Simulation summary

* gas-phase reaction InMe2(OiPr) → InHMe2 + Me2CO: ωB97M(2)//PBE0-D3(BJ) (remark: not checked against measurements) activation enthalpy at 298 K (one step) 101.7 kJ/mol
* amorphous SiO2 with 4.1 OH per nm², band of the bend of OH bonded to Si (mixed with the Si-O stretch of OH bonded to Si; the lower in wavenumber of 2 such; one mode per cell) at the reacting site before the step O-H* + O-SiCl3* → (O)2SiCl2* + HCl (earlier: SiCl4 binds at O-H and loses Cl as HCl), 1.5 nm² cell: r2SCAN+rVV10 (remark: one small patch, and a learned potential made the glass) share of the named motion in the band 49 %
* β-ZrF4(100), reaction Zr(acac)* + 3 F* → Zr vacancy + ZrF3(acac)(g) at a top Zr atom (originally bonded to 6 F), 1.54 nm² cell: r2SCAN+rVV10 (remark: not checked against measurements) desorption energy of the etch product 4.32 eV
* the reaction SiHBr* → SiH* + Br* on Si-terminated tetragonal MoSi2(112): harmonic transition-state theory on r2SCAN+rVV10//rev-vdW-DF2 (remark: the same calculation in rev-vdW-DF2 missed its lab check on barriers; the surface itself rearranges) log10 of the backward rate constant in s⁻¹ (300 °C, per site at unit coverages) 6.7
* amorphous indium zinc oxide with an atomic In:Zn ratio of 2:1, O atom (bonded to 1 In and 3 Zn; 3.22 Å from the defect) at an O vacancy (charge +2; the missing O was bonded to 3 In and 1 Zn; nearest metals In at 2.1 Å, In at 2.2 Å, Zn at 2.3 Å, In at 2.7 Å and Zn at 3.2 Å): LAK on r2SCAN geometries (remark: such values missed their lab check; a learned potential made the glass; includes a lasting rearrangement of the glass; the sign means little, as η is near 1) quadrupole coupling C_Q of ¹⁷O -2.04 MHz
* AlN (No. 186), wurtzite structure, under a constant hydrostatic pressure of 8 GPa, in tension along [0001], other stresses relaxed, stress and strain counted from the hydrostatic state: DFT-PBEsol true tensile stress (at 1% tensile strain) 3.23 GPa, true tensile stress (at 2.5% tensile strain) 8.38 GPa, true tensile stress (at 5% tensile strain) 17.4 GPa, true tensile stress (at 7.5% tensile strain) 26.4 GPa, true tensile stress (at 10% tensile strain) 34.9 GPa, true tensile stress (at 12.5% tensile strain) 42.3 GPa
* SiO2 glass with six Si atoms per OH group (represented by Si36O75H6), one HF molecule, at one cell's lowest site, centred 2.55 Å from the nearest atom of the undisturbed glass, closest contact H to O 1.59 Å: r2SCAN on r2SCAN+rVV10 geometries (remark: not checked against measurements; the glass is a bond-switching model) solution energy (from the free gas, negative if bound) -0.53 eV
* gas-phase ion-pair formation e⁻ + TiMeF2 → TiF2⁺ + CH3⁻ + e⁻: CCSD(T)//ωB97X-D3(BJ) (remark: not checked against measurements) thermochemical threshold energy at 0 K 10.70 eV
* L12 Al3Sc Σ5 (210)[001] symmetric tilt boundary with Ag replacing Sc, 0.89 solute atoms per nm²: r2SCAN + Landauer transport (remark: this method missed its lab check on pure metals' clean boundaries; may not be converged) specific resistance added to the clean boundary's 0.21 fΩ m², specific resistance 1.75 fΩ m², mean electron reflection probability 50.2 %, Landauer conductance per area 0.2869 ×10¹⁵ S/m²
* SiI3N(C(CH3)(NCH(CH3)2))(CH(CH3)2)/CoSi2(110) (Co/Si-terminated): rev-vdW-DF2 (remark: a lower, chelated state may have been missed) zero-point energy change on adsorption -0.03 eV, net Bader charge on the adsorbate 0.11 e, work function change on adsorption (one adsorbate per 1.62 nm²) -0.58 eV, highest harmonic wavenumber of the adsorbate 3058 cm-1
* amorphous indium gallium oxide with an atomic In:Ga ratio of 3:1, O atom (bonded to 3 In and 1 Ga; 2.96 Å from the defect) at an O vacancy (charge +2; the missing O was bonded to 1 In and 2 Ga; nearest metals Ga at 2.0 Å, Ga at 2.1 Å, In at 2.2 Å, Ga at 3.2 Å and In at 3.2 Å): LAK on r2SCAN geometries (remark: such values missed their lab check; a learned potential made the glass; the sign means little, as η is near 1) quadrupole coupling C_Q of ¹⁷O -2.33 MHz
* the gas-phase protolysis SiH3N(CH3)2 + CH3OH → SiH2(N(CH3)2)(OCH3) + H2: ωB97X-D3(BJ) Si-H distance (reacting bond in the first reactant) 1.49 Å, Si-H Mayer bond order (reacting bond in the first reactant) 0.95, Hirshfeld charge on the Si in the first reactant 0.34 e, H-O distance (reacting bond in the second reactant) 0.96 Å, H-O Mayer bond order (reacting bond in the second reactant) 0.98